NdBrCl2 (space group P21/m) | r²SCAN+rVV10 shifted to the HSE06 gap | RI at 589 nm (vibration direction 3° from a): 2.00 | refractive index at 589 nm approximately along c*: 2.04 | n$_{b}$(589 nm): 2.06
Ho$_{2}$HfS$_{5}$ (space group Pnma) | r²SCAN shifted to the HSE06 gap | a-axis refractive index at 589 nm: 2.96 | n$_{b}$(589 nm): 3.03 | refractive index n in the crystallographic c direction at λ = 589 nm: 2.97